## free-standing (0001) film of 4 cation layers cut from layered hexagonal (P63/mmc) ZnO, indexed on a 3.4 × 3.4 × 4.4 Å cell, bare
r2SCAN+rVV10 results
remark: not checked against measurements
surface stress along the 3.42 Å cell edge (tensile positive): 2.93 N/m
diagonal component of the surface stress tensor perpendicular to the 3.42 Å lattice vector (tension taken as positive): 2.93 N/m
abs. shear surface stress (along the 3.42 Å cell axis): 0.01 N/m